cubic spinel cobalt ferrite by r2SCAN+rVV10 → net magnetic moment 0.97 μB/atom; vs experiment: saturation moment per atom 0.529 μB (spinel, 0 K)
Na₂Gd₆C₃F₈ (space group P3̄m1, #164) by PBE → formation energy -2.40 eV/atom
Zr2BrCl3 (space group Pnma) by DD-r2SCANH with spin-orbit coupling → theoretical band gap 0.86 eV
arsenopyrite iron arsenic sulfide by r²SCAN → density 6.34 g/cm³, energy above competing phases 5 meV/atom, cohesive energy 3.86 eV/atom; vs experiment: density 6.1 g/cm³ (arsenopyrite)
MnCr₂O₅ (space group C2/c, #15) by r²SCAN → volume 9.7 Å³/atom
RbScS₂ (space group R3̄m, #166) by HSE06 → theoretical least direct gap 3.69 eV
CsTiBr₃ (space group Cmcm, #63) by r²SCAN → net magnetic moment 0.00 μB/atom
Y₃Sc₃CoPd₂ (space group P6̄2m, #189) by PBE → net magnetic moment 0.00 μB/atom
Co3Pt (space group Pm-3m) by PBE → largest atomic moment 1.84 μB, magnetisation 1.35 T, size of the spin polarisation at Fermi level 77 %, lead of parallel spins over the best other order 135 meV per magnetic atom; vs experiment: Co3Pt (phase not stated): saturation magnetisation 1.382 T (chemically ordered)
orthorhombic barium chloride by r2SCAN0 → formation energy -3.02 eV/atom; vs experiment: formation enthalpy -860 kJ/mol, or -2.97 eV/atom (standard enthalpy, from Born-Haber cycle data)
LiTl₂FeCl₆ (space group P4/mbm, #127), transition: Néel by r2SCAN+U+rVV10 fit to orders → mean-field Néel temperature by the fit to orders 557 K, Curie-Weiss temperature by the fit to orders -584 K, magnon bandwidth by the fit to orders 58 meV, magnon speed by the fit to orders 29.7 km/s
Ag3BiS3 (space group P-1) by PET-MAD, harmonic, on a structure that the potential relaxed and DFT didn't → lowest optical phonon at Γ (negative if imaginary) by a learned potential 27 cm⁻¹, highest phonon at Γ without the LO shift by a learned potential 294 cm⁻¹, lowest phonon among the waves that double the cell (negative if imaginary) by a learned potential 16 cm⁻¹, most imaginary phonon (negative, or 0 if there is none) by a learned potential 0 cm⁻¹, top of the phonon spectrum by a learned potential 306 cm⁻¹, mean phonon frequency by a learned potential 132 cm⁻¹
Mg₃Au₂Hg (space group P4/mmm, #123) by r²SCAN → shear modulus 30 GPa, Young's modulus 79 GPa
NaGaS2 (space group C2/c) by vdW-DF3-opt2 → formation energy -0.97 eV/atom
Ra2SeBr2 (space group P-3m1) by HSE06 → theoretical least direct gap 3.99 eV
HfPt₆Cu (space group Fm3̄m, #225) by PBE → volume 15.7 Å³/atom
trirubidium heptaphosphide (space group R3c, #161) by HSE06 → net magnetic moment 0.00 μB/atom
Ba₃Hf₄O₁₁ (space group Cmmm, #65) by PBE → volume 14.7 Å³/atom
K₂Fe₃Se₄ (space group Ibam, #72) by r²SCAN → volume 24.1 Å³/atom
LiMgRhPd (space group F4̄3m, #216) by PBE → density 6.93 g/cm³, cohesive energy 3.52 eV/atom, states at Fermi level 0.50 per eV per atom
KAg₄F₄ (space group Cmmm, #65) by r²SCAN → volume 15.8 Å³/atom
BaZnAsH (space group P4/nmm, #129) by r²SCAN → density 5.43 g/cm³, cohesive energy 2.97 eV/atom
NiZn5Ga (space group C2/m) by r²SCAN → volume 14.4 Å³/atom
ferric oxide (space group C2/m, #12) by r2SCAN+U+rVV10 → largest atomic moment 3.90 μB, magnetisation 0.00 T, lead of parallel spins over the best other order -261 meV per magnetic atom; vs experiment: Fe2O3 (α, R-3c): ordered moment 4.9 μB (for Fe, 4.2 K); Fe2O3 (γ (maghemite)): saturation magnetisation 0.547 T